DFT results

[DFT (LDA)] W5Nb2 in R-3m, rhombohedral, biaxially strained by -0.5% in the (0001) plane: mean density of states in a window of roughly ±0.2 eV centred on EF = 0.413 states/eV per atom
[DFT-PBEsol] Ti7InN2 in Fm-3m: mean density of states in a window of roughly ±0.2 eV centred on EF = 1.044 states/eV per atom, modulus of rigidity (Hill average) = 75.08 GPa, Hill Young's modulus EH = 196.6 GPa, C11 = 274.8 GPa, C12 = 119.9 GPa, C44 = 73.55 GPa
[DFT-PBEsol] In2Al2PAs3 in C2/m, monoclinic, biaxially strained by +1.2% in the (001) plane: mean density of states in a window of roughly ±0.2 eV centred on EF = 0.413 states/eV per atom, energy difference ΔE with respect to the unstrained lattice = 2.417 meV per atom, average in-plane stress (σxx + σyy)/2 (tensile > 0) = 1.650 GPa
[HSEsol] Pb6SnSi in P3m1, trigonal: mean density of states in a window of roughly ±0.2 eV centred on EF = 0.225 states/eV per atom
[HISS] In3Te4 in R-3m, rhombohedral, biaxially strained by -1% in the (0001) plane: mean density of states in a window of roughly ±0.2 eV centred on EF = 0.191 states/eV per atom
[hybrid DFT (HSE06)] PtBa4P in P2/m, monoclinic: mean density of states in a window of roughly ±0.2 eV centred on EF = 0.524 states/eV per atom, modulus of rigidity (Hill average) = 5.07 GPa, Hill Young's modulus EH = 13.58 GPa, ν (Hill average) = 0.339, polycrystalline longitudinal sound velocity = 2.174 km/s, polycrystalline transverse sound velocity = 1.074 km/s
[DFT-PBEsol] SnNd3N in Pm-3m, cubic: mean density of states in a window of roughly ±0.2 eV centred on EF = 5.254 states/eV per atom, spin polarization near the Fermi level = 97.49 %, largest local magnetic moment (spin contribution) = 3.156 μ_B
[DFT-PBEsol] CaB2C2 in Pnnm, orthorhombic: mean density of states in a window of roughly ±0.2 eV centred on EF = 0.077 states/eV per atom
[DFT-PBEsol] AuYP2 in I-4m2, tetragonal, fixed YNiP2 cell: mean density of states in a window of roughly ±0.2 eV centred on EF = 0.202 states/eV per atom, average electron speed at the Fermi level = 6.286 10⁵ m/s, intraband plasma frequency ωp (isotropic average) = 4.059 eV, ħω_p,ab = 4.300 eV, ωp ∥ c = 3.530 eV, product of resistivity and electron mean free path, averaged over directions = 22.93 10⁻¹⁶ Ω m²
[MS-PBEl] NiAg2Sr2O2Se2 in I4/mmm, tetragonal: mean density of states in a window of roughly ±0.2 eV centred on EF = 0.217 states/eV per atom, spin polarization near the Fermi level = -75.32 %, largest local magnetic moment (spin contribution) = 1.502 μ_B
[vdW-DF-cx] CuSrO2 in Cmcm, orthorhombic, [010]–[001] shear strain: +1.2%: mean density of states in a window of roughly ±0.2 eV centred on EF = 0.174 states/eV per atom, energy difference ΔE with respect to the unstrained lattice = 0.478 meV per atom, shear stress component = 0.900 GPa
[DFT (r2SCAN)] Bi4Pb2ZnHg in I-4, tetragonal, fixed HgZnSn2Bi4 cell: mean density of states in a window of roughly ±0.2 eV centred on EF = 0.185 states/eV per atom
[DFT (r2SCAN)] GePb3 in I-42d, tetragonal: mean density of states in a window of roughly ±0.2 eV centred on EF = 0.205 states/eV per atom
[WC] MgYPdRh in F-43m, on the lattice of MgYPdAu (remark: doubtful: the average over energy may be far from the value at the Fermi level itself, and can even change the other way): mean density of states in a window of roughly ±0.2 eV centred on EF = 0.492 states/eV per atom
[TM] CuPtRuTa in Pmmm, orthorhombic: mean density of states in a window of roughly ±0.2 eV centred on EF = 0.209 states/eV per atom, average electron speed at the Fermi level = 4.794 10⁵ m/s
[GW (G0W0 from PBEsol)] 1T-TaS2, biaxially strained by -1.2% in the (0001) plane: mean density of states in a window of roughly ±0.2 eV centred on EF = 0.440 states/eV per atom, average electron speed at the Fermi level = 5.865 10⁵ m/s
[DFT-PBEsol] Co2CaSiSb in I4mm, tetragonal, biaxially strained by -1.2% in the (001) plane: mean density of states in a window of roughly ±0.2 eV centred on EF = 0.549 states/eV per atom, energy difference ΔE with respect to the unstrained lattice = 2.130 meV per atom, average in-plane stress (σxx + σyy)/2 (tensile > 0) = -1.946 GPa
[DFT (r2SCAN)] gamma-MoC in P-6m2, hexagonal, biaxially strained by +3% in the (10-10) plane: mean density of states in a window of roughly ±0.2 eV centred on EF = 0.209 states/eV per atom, average electron speed at the Fermi level = 5.371 10⁵ m/s, energy difference ΔE with respect to the unstrained lattice = 44.05 meV per atom, average in-plane stress (σxx + σyy)/2 (tensile > 0) = 21.70 GPa
[DFT (LDA)] Rh7Ga in Fm-3m, on the lattice of Co7Ga (remark: doubtful): mean density of states in a window of roughly ±0.2 eV centred on EF = 0.817 states/eV per atom
[mBEEF] TiZrSe4 in P2/m, monoclinic, uniaxial strain ε = -3% along [010]: mean density of states in a window of roughly ±0.2 eV centred on EF = 0.096 states/eV per atom
[r2SCAN+SOC] PbZnCu2S2Se2 in Fmm2, orthorhombic: mean density of states in a window of roughly ±0.2 eV centred on EF = 0.261 states/eV per atom
[vdW-DF2] ZnIr2Sn2 in P-3m1: mean density of states in a window of roughly ±0.2 eV centred on EF = 0.557 states/eV per atom
[PBEsol+SOC] RuIrCaGe2 in I-4m2, tetragonal, fixed CaCoRuGe2 cell: mean density of states in a window of roughly ±0.2 eV centred on EF = 0.529 states/eV per atom
[DFT-PBEsol] ZnPt2TiLa in I-4m2, tetragonal, biaxially strained by +2.25% in the (100) plane: mean density of states in a window of roughly ±0.2 eV centred on EF = 0.989 states/eV per atom, energy difference ΔE with respect to the unstrained lattice = 3.669 meV per atom, average in-plane stress (σxx + σyy)/2 (tensile > 0) = 1.639 GPa
[DFT-PBEsol] MnSn4 in Im-3m: mean density of states in a window of roughly ±0.2 eV centred on EF = 0.560 states/eV per atom, spin polarization near the Fermi level = 8.53 %, modulus of rigidity (Hill average) = 29.61 GPa, Hill Young's modulus EH = 75.61 GPa, C11 = 103.4 GPa, C12 = 32.95 GPa
[LAK] BiAg3S4 in C2/m, monoclinic, fixed Ag3BiSe4 cell: mean density of states in a window of roughly ±0.2 eV centred on EF = 0.363 states/eV per atom
[hybrid DFT (HSE06)] VW2 in C2/m: mean density of states in a window of roughly ±0.2 eV centred on EF = 0.443 states/eV per atom
[r2SCAN+SOC] Pt3Mg2Ca in P4/mmm, tetragonal: mean density of states in a window of roughly ±0.2 eV centred on EF = 0.261 states/eV per atom
[DFT (r2SCAN)] CoSn in P21/m: mean density of states in a window of roughly ±0.2 eV centred on EF = 0.940 states/eV per atom, average electron speed at the Fermi level = 2.557 10⁵ m/s
[DFT (r2SCAN)] B2 AlRh in Pm-3m, cubic, under biaxial strain of -3% in the (110) plane, other dimensions fixed: mean density of states in a window of roughly ±0.2 eV centred on EF = 0.236 states/eV per atom, average electron speed at the Fermi level = 6.215 10⁵ m/s, energy difference ΔE with respect to the unstrained lattice = 41.52 meV per atom, average in-plane stress (σxx + σyy)/2 (tensile > 0) = -18.22 GPa
[hybrid DFT (HSE06)] Ni2PdMoGe2 in P4mm, tetragonal: mean density of states in a window of roughly ±0.2 eV centred on EF = 0.495 states/eV per atom
[DFT (r2SCAN)] Ru2NbGe in Fm-3m, cubic: mean density of states in a window of roughly ±0.2 eV centred on EF = 1.452 states/eV per atom, average electron speed at the Fermi level = 1.828 10⁵ m/s, intraband plasma frequency ωp (isotropic average) = 3.603 eV, product of resistivity and electron mean free path, averaged over directions = 9.957 10⁻¹⁶ Ω m²